harmonic transition-state theory on rev-vdW-DF2 run on surface reaction CH3CH(CH3)OH(ads) → CH3CH(CH3)O(ads) + H(ads) on Cp-covered Ir(111) (1.9 Cp nm⁻²), lateral cell area: 1.61 nm² (remark: this method missed its lab check on clean surfaces' barriers; the layer has a lower arrangement that the search missed; may be too fast, as any rise to the separated fragments isn't counted) finished: log10 of the forward rate constant in s⁻¹ at 200 °C = 7.8, log10 of the forward rate constant in s⁻¹ at 300 °C = 8.6, log10 of the forward rate constant in s⁻¹ at 400 °C = 9.2
harmonic transition-state theory on optB88-vdW//rev-vdW-DF2 run on N(CH3)2 ligand loss, Mo((CH3)3CN)2(N(CH3)2)2(ads) → Mo((CH3)3CN)2(N(CH3)2)(ads) + N(CH3)2(ads), on Mo(110) with 11.4 Si atoms/nm² preadsorbed, lateral cell area: 1.75 nm² (remark: the same calculation in rev-vdW-DF2 missed its lab check on clean surfaces' barriers; the surface itself rearranges; may be too fast, as any rise to the separated fragments isn't counted) finished: log10 of the forward rate constant in s⁻¹ at 200 °C = 6.4, log10 of the forward rate constant in s⁻¹ at 300 °C = 7.7, log10 of the forward rate constant in s⁻¹ at 400 °C = 8.6, common logarithm of the reaction probability per molecule striking the surface from the gas at 300 °C = 0.0
harmonic transition-state theory on rev-vdW-DF2 run on dissociation of adsorbed NH3 to adsorbed NH2 and H on Ru(10-15) with 1.8 preadsorbed acetylacetonate ligands per nm², 1.69 nm² cell, acac: acetylacetonate (remark: this method missed its lab check on clean surfaces' barriers) finished: log10 of the forward rate constant in s⁻¹ at 200 °C = 2.1, log10 of the forward rate constant in s⁻¹ at 300 °C = 4.0, log10 of the forward rate constant in s⁻¹ at 400 °C = 5.3, log10 of the reverse rate coefficient in s⁻¹ per surface site at 300 °C, for unit coverages of the reacting species = 0.5
harmonic transition-state theory on optB88-vdW//rev-vdW-DF2 run on the reaction Rh(CH2CHCH2)(CO)2* + O* → Rh(CH2CHCH2)(CO)* + CO2* on Rh(100) (remark: the same calculation in rev-vdW-DF2 missed its lab check on barriers; the saddle is only one stage's, and another may be higher; DFT didn't follow the whole path) finished: log₁₀(k1/s⁻¹), forward step, per site with θ = 1 for each adsorbed reactant, T = 200 °C = 1.1, log₁₀(k1/s⁻¹), forward step, per site with θ = 1 for each adsorbed reactant, T = 300 °C = 3.1, log₁₀(k1/s⁻¹), forward step, per site with θ = 1 for each adsorbed reactant, T = 400 °C = 4.5, log10 of the reverse rate coefficient in s⁻¹ per surface site at 300 °C, for unit coverages of the reacting species = 7.5